Calculated properties

Q: What does MS-PBEl give for LaMnTiGe2 [#119] (remark: doubtful)?
A: The net magnetic moment is 0.38 μB per atom.

Task: estimate the DFT (r2SCAN) result for Ca2SnO4 [Pnma].
Answer: mean electron effective mass 0.44 electron masses

Q: What does HSE06+D3 give for ZrSe2O6 [#164] ((0001) biaxial strain, ε = +1.5%) (remark: doubtful: it relaxed to a cell whose proportions differ from the given one's by over 8%)?
A: The volume is 17.2 Å³ per atom.

Q: What does r2SCAN+D3(BJ) give for C10H4Cl5NO2S [#2] (uniaxial ε_[001] = -3%, ε⊥ = 0)?
A: The lowest optical phonon at the zone centre (negative if imaginary) is 34.90 cm⁻¹.

Q: What does GLLB-SC give for PbCd3SeTe3 [#25] ((001) biaxial strain, ε = +1%) (remark: doubtful)?
A: The hole mass (harmonic mean over directions) is 0.900 m_e.

Q: What does hybrid DFT (HSE06) give for K3TaSeTe3 [R3m]?
A: The lattice constant a is 12.30 Å, the lattice constant c is 7.092 Å, the density is 4.071 g/cm³, the mean distance to the nearest neighbour is 2.807 Å, the shortest distance from Se to its first shell of neighbours is 2.358 Å and the longest distance from Se to its first shell of neighbours is 2.358 Å.

Q: What does DFT (r2SCAN) give for Sr3CdSb2O9 [#164]?
A: The volume is 13.8 Å³ per atom.

Task: estimate the SCAN result for ZrTa3C2 [#12].
Answer: density of states within about 0.4 eV of the Fermi level 0.476 states/eV per atom